Computed values

When Nb$_{2}$IrPt$_{5}$ (I4/mmm) (-3% [100] uniaxial strain) is calculated with DFT (PBEsol), the N(E) within ~0.2 eV of E$_{F}$ is 0.934 states/eV per atom, the strain energy per atom is 16.79 meV/atom and the uniaxial stress (tension positive) is -12.43 GPa.
We ran SCAN+rVV10 on ZrNbAlC (P-6m2) (remark: doubtful: it includes the strain energy of another functional's geometry) and found that its E − E(P63mc) is 5.67 meV/atom.